First-principles data

B substituting for Si at the Σ9 (221)[1-10] symmetric tilt grain boundary in diamond-cubic Si, charge state 0, one solute atom per 1.33 nm²
functional: HSE06
remark: not checked against measurements; its zero is rough, as the thin grains aren't like the bulk; a carrier is delocalized, so it depends on the cell's size
segregation energy at the most stable site, relative to a substitutional site in bulk Si (negative = favorable segregation): -0.20 eV